With DFT (r2SCAN), we obtain for a (001)-oriented surface of Mo2Cr3C2 (space group No. 12) (half a plane of Cr termination above Mo) an isotropic surface stress f (tensile positive) of 0.7 N/m.
Calculations on a (110)-oriented surface of AuCu3-type YbSn3 (half a plane of YbSn termination above 2 Sn) with DFT (r2SCAN) yield an isotropic surface stress f (tensile positive) of 0.8 N/m.
With DFT (r2SCAN), we obtain for the (31-3) surface of Nb7P4 (space group C2/m) (ending in NbP over P) an isotropic surface stress f (tensile positive) of 1.6 N/m.
With DFT (r2SCAN), we obtain for the (010) surface of CoAl3 (space group Pnma) (ending in Al over CoAl) an isotropic surface stress f (tensile positive) of 1.0 N/m.
Calculations on a (10-10)-oriented surface of ScPtSn (space group No. 190) (Sc termination above Sc and 2 Pt) with DFT (r2SCAN) yield an isotropic surface stress f (tensile positive) of 1.7 N/m.
With DFT (r2SCAN), we obtain for a (0001)-oriented surface of SrIr2P2 (space group No. 154) (half a plane of Ir termination above P) an isotropic surface stress f (tensile positive) of 0.7 N/m.
Calculations on the (101) surface of AgCu2SbTe4 (space group I-42m) (ending in half a plane of Ag over Te) with r²SCAN+rVV10 yield an isotropic surface stress f (tensile positive) of -0.3 N/m.
With DFT (r2SCAN), we obtain for the (101) surface of Ce3Ga4Cl (space group I4/mcm) (ending in half a plane of Cl over Ga) an isotropic surface stress f (tensile positive) of 0.8 N/m.
With r²SCAN+rVV10, we obtain for a (001)-oriented surface of ZnSnSb2 (space group No. 122) (half a plane of Sb termination above ZnSn) an isotropic surface stress f (tensile positive) of 0.7 N/m.
Calculations on a (100)-oriented surface of Nb2FeB2 (space group No. 127) (half a plane of Fe termination above B) with DFT (r2SCAN) yield an isotropic surface stress f (tensile positive) of 2.3 N/m.
Calculations on the (11-20) surface of CuPt-ordered GaAlAs2 (space group R3m) (ending in GaAlAs2 over GaAlAs2) with DFT (r2SCAN) yield an isotropic surface stress f (tensile positive) of 0.6 N/m.
With DFT (r2SCAN), we obtain for the (114) surface of YPd5Ga2 (space group I4/mmm) (ending in 2 Pd over YPdGa2) an isotropic surface stress f (tensile positive) of 2.3 N/m.